Simulation summary

Q³ α-cristobalite SiO2(101) surface (4.9 SiOH nm⁻²), band of the Si-O stretch of OH bonded to Hf and Si (mixed with the bend of OH bonded to Si; motion of the slab's own bonds; 2 modes per cell) at the reacting site after the step O-HfCl3* + H2 → O-HfHCl2* + HCl (earlier: HfCl4 binds at O-H and loses Cl as HCl), supercell cross-section 1.6 nm²; PBEsol (remark: not checked against measurements; the product may have lower forms; less sure, as it couples to atoms that were held; rough, from few k-points); infrared intensity (per cell, summed over both in-plane directions): 750 km/mol